Calculated properties

- monoclinic MnFeO₂ in C2/m: r²SCAN+U ΔEf -1.7 eV atom⁻¹